| crystal | symmetry | system | method | remark | result | expt. |
|---|---|---|---|---|---|---|
| orthorhombic Rh6NiAl5 | Cmmm | (010) slab, 18.8 Å film | LDA | doubtful: it includes the strain energy of another functional's geometry | surface energy σ 2.50 J/m^2 | - |
| orthorhombic MgZnO2 | Pmmn | - | LDA | doubtful: it includes the strain energy of another functional's geometry | formation energy per atom -2.45 eV atom⁻¹ | - |
| orthorhombic CoRu2PtNi3 | Imm2 | - | r²SCAN | - | D_calc 12.19 g cm⁻³; mean distance to the closest neighbouring atom 2.500 Å; lattice parameter a 2.604 Å; lattice parameter b 3.602 Å; unit-cell edge length c 18.36 Å; mean interatomic distance between platinum and its 12 nearest neighbouring atoms 2.661 Å | - |
| cubic Hf3Zn3N | Fd-3m | Pb substitutional on Hf (Pb_{Hf}), 1 in 12 | vdW-DF2 | - | DOS within ~0.4 eV of EF 0.570 states/eV per atom | - |
| monoclinic In3GaAs4 | Pm | P substitutional on As (P_{As}) (site 4 of 4), 1 in 16 | GGA-PBEsol | - | computed HOMO-LUMO gap 0.000 eV | - |
| hexagonal HfZr7N8 | P-6m2 | - | r²SCAN | - | formation energy per atom -1.90 eV atom⁻¹ | - |
| Cu3AsS4 | I-42m | Rh substituting for As, 1 in 4 | SCAN+rVV10 | - | DOS within ~0.4 eV of EF 0.248 states/eV per atom | - |
| Sc4InGaN2 | P-6m2 | (11-20) surface, 8.0 Å film | SevenNet-l3i5 (machine-learned potential) | - | surface energy σ 0.94 J/m^2 | - |
| rhombohedral ScCu4P2 | R-3m | (11-20) slab, 7.8 Å film | LDA | doubtful | work function Φ 4.42 eV | - |
| tetragonal PdCr2Te4 | I4_1/amd | Mn substitutional on Cr (Mn_{Cr}), 1 in 8 | PET-OMat-S (machine-learned potential) | - | ΔE_sub -0.24 eV | - |
| orthorhombic TiCo3Al2 | Cmmm | - | GGA-PBEsol | - | softest optical mode frequency at q = 0 (negative if unstable) 153.3 1/cm | - |
| Zr3Ta2AlC2 | P3m1 | neutral Zr vacancy (site 2 of 3), 32-atom cell, from the pure elements | r²SCAN | - | formation energy 5.51 eV | - |
| tetragonal Zr4GaB | P4/mcc | - | GGA-PBEsol | - | formation energy per atom -0.42 eV atom⁻¹ | - |
| tetragonal Ta3Si2 | P4/mbm | - | r2SCAN+rVV10 | - | DOS within ~0.4 eV of EF 0.489 states/eV per atom | - |
| monoclinic MgCd4S3Se2 | Cm | Li substitutional on Cd (Li_{Cd}) (next to 4 Se), 1 in 12 | HSE | doubtful: it includes the strain energy of another functional's geometry | ΔE_sub 0.51 eV | - |
| monoclinic CaY2ZrP4 | P2/m | Ti substitutional on Zr (Ti_{Zr}), 1 in 4 | HSE | doubtful: it includes the strain energy of another functional's geometry | ΔE_sub 1.40 eV | - |
| Sc6RuP2 | P-62m | (10-10) surface, 18.5 Å film | GGA-PBEsol | - | work function Φ 2.94 eV | - |
| Pb2CdO2I2 | - | sheet | r2SCAN+rVV10 | - | CBM depth below vacuum 2.93 eV | - |
| monoclinic In7GaAs4Sb4 | Pm | Si substitutional on As (Si_{As}) (site 1 of 4), 1 in 8 | HSE | doubtful: it includes the strain energy of another functional's geometry | ΔE_sub 1.38 eV | - |
| trigonal GaAl2BP4 | P3m1 | neutral antisite Ga on the P sublattice (Ga_{P}) (next to 1 B), 32-atom cell | TASK | doubtful: the moment doesn't fit the electron count, so bands are partly filled on this k-mesh | M_tot per cell 0.625 μB; largest local spin magnetic moment μ_spin 0.118 μB | - |
| rhombohedral LiLa2TaO6 | R-3 | - | r²SCAN | doubtful: it includes the strain energy of another functional's geometry | formation energy per atom -3.43 eV atom⁻¹ | - |
| tetragonal Cd4ZnTe5 | I-4 | (100) slab, 20.2 Å film | N12-SX | - | computed band gap 1.57 eV | Cd0.8Zn0.2Te (alloy, F-43m): optical gap 1.57 eV (300 K, transmission cut-on energy, optical transmission) |
| trigonal BaMgAu2Al2 | P-3m1 | - | GGA-PBEsol | - | softest optical mode frequency at q = 0 (negative if unstable) 59.14 1/cm | - |
| Y5Si3 | Fmmm | Ge substituting for Si (10-fold site), 1 in 12 | optB88-vdW | doubtful: it includes the strain energy of another functional's geometry | ΔE_sub -0.39 eV | - |